Computed values

transition-state theory on rev-vdW-DF2//r2SCAN+rVV10 predicts that the reaction [C6H15O3Si]* + Ru(PhEt)(Et-chd) → [C6H15O3Si]Ru(PhEt)* + Et-chd (Ru(PhEt)(Et-chd) = (1-ethyl-1,4-cyclohexadiene)(ethylbenzene)ruthenium) at a full inhibitor layer of trimethoxy(propyl)silane (bound by Si(nPr)(OMe)3 → SiC6H15O3* + ½ H2; 1.9 per nm²) on clean ruthenium (0001) surface (1.57 nm² supercell, gas pressure 10 Pa) (remark: not checked against measurements; from a constrained structure, not a true saddle; the products lie above the transition state; with estimated vibrations) has a log10 of the probability of reaction per gas-surface collision at 250 °C of -22.1.
transition-state theory on optB88-vdW//r2SCAN+rVV10 gives the reaction Mn(EtCp)2 → C14H17Mn* + H* (by C-H scission, on the surface's metal atoms; Mn(EtCp)2 = bis(ethylcyclopentadienyl)manganese) on clean (100) surface of TiN (1.16 nm² supercell, gas pressure 10 Pa) (remark: r2SCAN+rVV10 missed its lab check on sticking probabilities; crowded by its periodic images; the gas's spin state is unsure; with estimated vibrations) a log10 of the probability of reaction per gas-surface collision at 250 °C of 0.0.
transition-state theory on HSE06-D3(BJ)//r2SCAN+rVV10 gives the reaction [C4H9S]* + Hf(NMe2)4 → NMe2* + [C4H9S]Hf(NMe2)3 (Hf(NMe2)4 = tetrakis(dimethylamido)hafnium) at a full inhibitor layer of butanethiol (bound by BuSH → C4H9S* + H*; 0.8 per nm²) on amorphous HfO2 with no terminating surface groups (1.19 nm² supercell, gas pressure 10 Pa) (remark: not checked against measurements; no saddle was found; one patch of a glass that a learned potential made; the products lie above the transition state; with estimated vibrations) a log10 of the probability of reaction per gas-surface collision at 250 °C of -3.2.
transition-state theory on r2SCAN+rVV10 predicts that the reaction [C4H10O3P]* + Mo(PhEt)2 → [C4H10O3P]Mo(PhEt)* + PhEt (Mo(PhEt)2 = bis(ethylbenzene)molybdenum) at a full inhibitor layer of butylphosphonic acid (bound by BuPO3H2 + OH* → PC4H10O3* + H2O; 3.4 per nm²), less one molecule per cell, on amorphous SiO2 with 4.1 OH per nm² (1.45 nm² cell, gas at 10 Pa) (remark: not checked against measurements; no saddle was found; one patch of a glass that a learned potential made; the products lie above the transition state; the slab has a lower form; with estimated vibrations) has a log10 of the probability of reaction per gas-surface collision at 250 °C of -24.3.